Simulation summary

1. Ca5O7Zn2 (space group No. 12): DFT-PBEsol volumetric mass density 4.221 g/cm3, mean distance to the closest neighbouring atom 2.180 angstrom, unit cell dimension a 10.18 angstrom, cell length b 4.696 angstrom, c-axis length 7.422 angstrom, ∠(a, c) of the conventional cell 100.6 deg
2. cubic perovskite SrCoO3 (space group Pm-3m), +1% biaxial strain in the (001) plane: DFT-PBEsol volumetric mass density 5.917 g/cm3, mean distance to the closest neighbouring atom 2.047 angstrom, shortest center-to-vertex distance in the Sr coordination polyhedron 2.674 angstrom, maximum first-shell Sr–neighbour separation r_max 2.700 angstrom, (001) out-of-plane strain -0.982 % [measured: unstrained SrCoO3 (perovskite, Pm-3m): density 5.605 g/cm³ (from unit-cell volume)]
3. C6SiSn3 (space group No. 160): DFT-PBEsol volumetric mass density 5.728 g/cm3, mean distance to the closest neighbouring atom 1.871 angstrom, unit cell dimension a 3.063 angstrom, c-axis length 48.83 angstrom, mean distance between the carbon site and the 4 closest atoms 1.912 angstrom
4. CS2 (space group No. 46): DFT-PBEsol volumetric mass density 2.216 g/cm3, mean distance to the closest neighbouring atom 1.833 angstrom, unit cell dimension a 10.09 angstrom, cell length b 8.917 angstrom, c-axis length 5.072 angstrom, mean distance between the sulfur site and the 2 closest atoms 1.845 angstrom [measured: CS2 (Cmce): density 1.554 g/cm³]